First-principles data

Calculations on rock salt ZnO (Fm$\bar{3}$m) (biaxially strained by -0.8% in the (001) plane) with GLLB-SC (remark: doubtful) yield a harmonic mean of the directional hole effective masses of 0.866 m0. Experimentally, unstrained ZnO (P63mc) has a hole mass of 0.59 m_e (overall value). With GLLB-SC, we obtain for ordered Ge$_{1.5}$Si$_{1.5}$N$_4$ (P31c) (biaxially strained by +2% in the (0001) plane) a harmonic mean of the directional hole effective masses of 1.556 m0. With DFT (PBEsol), we obtain for HfZr3O8 (Pmm2) (remark: doubtful) a harmonic mean of the directional hole effective masses of 1.719 m0. Calculations on Ge$_5$Si$_9$ (Cm) (shear strain of +3.6% between the [001] and [010] directions) with DFT (PBE) yield a harmonic mean of the directional hole effective masses of 0.171 m0, an energy difference ΔE with respect to the unstrained lattice of 5.612 meV/atom and a shear stress τ of 2.338 GPa. With r2SCAN meta-GGA, we obtain for Pb$_2$ZrSnS$_6$ (Cm) (remark: doubtful) a harmonic mean of the directional hole effective masses of 0.826 m0. Calculations on ordered W$_{0.5}$Mo$_{0.5}$SSe (Pm) (biaxially strained by +1% in the (001) plane) with rev-vdW-DF2 yield a harmonic mean of the directional hole effective masses of 0.729 m0. With r2SCAN meta-GGA, we obtain for γ-Si3N4 (Fd-3m) (+1.6% biaxial strain in the (110) plane, other dimensions held) (remark: doubtful) a harmonic mean of the directional hole effective masses of 0.744 m0. With DFT (PBEsol), we obtain for SrPbZr$_2$O$_6$ (I$\bar{4}$2m) (ε$_{biax}$ = +3% in the (001) plane, all other strains zero) a harmonic mean of the directional hole effective masses of 1.739 m0, an energy difference ΔE with respect to the unstrained lattice of 24.64 meV/atom and an average in-plane stress (tensile positive) of 8.935 GPa.